the (201) Cu4Al surface [P213] was studied in DFT-r2SCAN, where its surface formation energy equals 1.72 J/m².
the 1L Sb2Te3/Pt(111) interface was studied in r²SCAN+rVV10, where its unrelaxed work of adhesion equals 1.69 J/m², its interface distance d equals 2.29 Å, its WF of the contact equals 5.82 eV and its vacuum-level shift ΔE_vac upon sheet adsorption equals -1.19 eV.
P6/mmm BaAg5(11-21) on Cmcm YGe(001) was studied in r²SCAN+rVV10, where its ideal work of separation (W_sep) equals 1.47 J/m², its minimum interfacial distance equals 2.64 Å and its contact potential difference V_CPD equals 0.0718 eV.
the 1L MoSSe (Se side down)/Zr(10-10) interface was studied in r²SCAN+rVV10, where its unrelaxed work of adhesion equals 1.69 J/m², its interface distance d equals 2.28 Å, its WF of the contact equals 3.92 eV and its vacuum-level shift ΔE_vac upon sheet adsorption equals 1.19 eV.
Within r²SCAN+rVV10 with HSE06 band edges, tetragonal MgSiAs2(001) covered by cubic V(100) (remark: this method failed a lab check: a barrier's change between two metals on one substrate) is found to have a barrier height ΦBn of 0.693 eV and a barrier height ΦBp of 1.06 eV.
Within r²SCAN+rVV10, Cu2Mg3(AsO4)3 [C2/c] (remark: the magnetic order is undecided) is found to have a magnetization M of 0.00 μB/atom.
Within r²SCAN+rVV10, MgNi2SbO6 [R3] is found to have a maximum local moment m_max of 1.51 Bohr magnetons, a saturation magnetisation μ_0M_s of 0.00 T and a magnetic energy difference ΔE = E_other − EFM (lowest-energy other order) of -8 meV per magnetic atom.
Within r²SCAN+rVV10, P63/mmc Mo2GaC(0001) on Pm-3m LaAlO3(110) is found to have a minimum interfacial distance of 2.03 Å and an interface dipole (ID) of 1.57 eV.
tetragonal GeO2(100) on top of tetragonal HfO2(001), lattice match 2 was studied in r²SCAN+rVV10, where its ideal work of separation (W_sep) equals 2.07 J/m², its minimum interfacial distance equals 1.80 Å and its interface dipole (ID) equals 0.858 eV.
Within r²SCAN+rVV10 with HSE06 band edges, cubic BaZrO3(100) covered by cubic Na(100) (remark: this method failed a lab check: a barrier's change between two metals on one substrate) is found to have a barrier height ΦBn of 0.153 eV and a barrier height ΦBp of 4.53 eV.
Within HSE06 + SOC, In0.1875Al0.6875Ga0.125N/GaN on GaN(0001) is found to have a conduction band lineup (GaN measured from In0.1875Al0.6875Ga0.125N) of -0.245 eV, a calculated band gap of In0.1875Al0.6875Ga0.125N of 3.78 eV and a calculated band gap of GaN of 3.22 eV.
cubic NbC(100) on top of cubic HfC(100) was studied in r²SCAN+rVV10, where its ideal work of separation (W_sep) equals 4.21 J/m², its minimum interfacial distance equals 2.25 Å and its contact potential difference V_CPD equals -0.353 eV.
In5P3S3 [Cm] was studied in HSE06 with spin-orbit coupling where it matters, at 300 K, where its conduction-band DOS effective mass from HSE06 equals 0.16 m₀.
Nb5Te4 [I4/m] was studied in DFT-r2SCAN, where its work of adhesion to MgO(001) (r2SCAN) equals 0.13 J/m², its interfacial energy γ with the (001) surface of MgO calculated using the r2SCAN functional equals 1.33 J/m² and its Wad/W_coh on MgO(001) (r2SCAN) equals 0.17.
Within r²SCAN+rVV10 with HSE06 band edges, the rhombohedral BaSiF6(10-10)/monoclinic BiVO4(010) interface is found to have a valence band lineup (BaSiF6 measured from BiVO4) of -2.80 eV and a conduction band lineup (BaSiF6 measured from BiVO4) of 4.38 eV.
Within DFT-r2SCAN, the (221) Pm2YSi2 surface [P4/mbm] is found to have a surface formation energy of 1.30 J/m².